{"formula": "GaZnBa", "sg": "P-6m2, #187", "xc": "HISS", "computed energy band gap [eV]": 0.0}
{"formula": "CaPtSe6", "sg": "P-1", "case": "on the lattice of BaPtSe6", "xc": "DFT-r2SCAN", "remark": "without LO-TO splitting", "highest-frequency Γ mode without LO–TO splitting [cm⁻¹]": 257}